{"formula": "Pca2_1 Hf0.5Zr0.5O2 (011) slab in vacuum (8 cation layers)", "case": "polarization along c, alternating Hf and Zr planes, 3 O replaced by NH per 37 Å² cell on each surface", "xc": "HSE06 on r²SCAN+rVV10 geometries", "remark": "not checked against measurements; it may have no barrier to the lower form; sensitive to the arrangement of H; only metastable", "vacuum level of the positively polarized surface relative to the negatively polarized surface [eV]": -0.69}